Calculated properties

Compound & Method & Remark & Film–substrate separation [Å] \\
\hline
Sr(111) on MgO(001) (rock salt structure) & r2SCAN+rVV10 & - & 3.44 \\
Rh(001) on BaO-ended BaTiO3(001) (cubic perovskite structure) & r2SCAN+rVV10 & the interface didn't stay intact & 2.31 \\
Cr(110) on BaO-ended BaSnO3(001) (cubic perovskite structure) & r2SCAN+rVV10 & the interface didn't stay intact & 2.26 \\
Ag(111) on Ga$_{2}$O$_{3}$(01$\bar{1}$2) (corundum type) & r2SCAN+rVV10 & - & 2.20 \\
Cr(110) on rock salt-structured MgO(001) & r2SCAN+rVV10 & - & 2.47 \\
Ce(001) on orthorhombic perovskite-structured LaScO$_{3}$(100) & r2SCAN+rVV10 & - & 1.71 \\
Sr(001) on C(0001) (graphite structure) & r2SCAN+rVV10 & - & 2.39 \\
Al(001) on fluorite-structured CaF$_{2}$(110) & r2SCAN+rVV10 & - & 2.34 \\
Ru(0001) on valentinite-structured Sb$_{2}$O$_{3}$(100) & r2SCAN+rVV10 & - & 2.16 \\
Ni(111) on HfO$_{2}$(110) (polar orthorhombic hafnia type) & r2SCAN+rVV10 & - & 1.84 \\
Ru(0001) on Si$_{3}$N$_{4}$(0001) (α-silicon nitride type) & r2SCAN+rVV10 & - & 1.71 \\
Ir(001) on Ca-terminated orthorhombic perovskite-structured CaZrO$_{3}$(010) & r2SCAN+rVV10 & - & 2.20 \\
Au(001) on β-NaFeO2-structured MgSiN$_{2}$(100) & r2SCAN+rVV10 & - & 2.17 \\
Au(111) on BaO-terminated cubic perovskite-structured BaZrO$_{3}$(001) & r2SCAN+rVV10 & - & 2.97 \\
Ir(001) on BeAl2O4(100) (olivine structure) & r2SCAN+rVV10 & - & 1.82 \\
V(110) on TaN-ended Ta2N(−12−11) (ε-Fe2N structure) & r2SCAN+rVV10 & - & 1.36 \\
Pd(001) on C(110) (diamond type) & r2SCAN+rVV10 & - & 1.75 \\
RuAl(110) on Mo2C(101) (ζ-Fe2N structure) & r2SCAN+rVV10 & - & 1.71 \\
Cr(110) on TiO2-terminated cubic perovskite-structured BaTiO$_{3}$(001) & r2SCAN+rVV10 & - & 1.63 \\
TiAl(101) on scheelite-structured LiYF$_{4}$(112) & r2SCAN+rVV10 & - & 1.84 \\
Au(001) on K2NiF4-structured Sr$_{2}$TiO$_{4}$(001) & r2SCAN+rVV10 & - & 2.53 \\
Os(0001) on YPO4(100) (zircon structure) & r2SCAN+rVV10 & - & 2.18 \\
TiAl(101) on Ta-ended Ta2AlC(0001) (211 MAX structure) & r2SCAN+rVV10 & - & 2.38 \\
Al(001) on rutile-structured MgF$_{2}$(110) & r2SCAN+rVV10 & - & 1.91 \\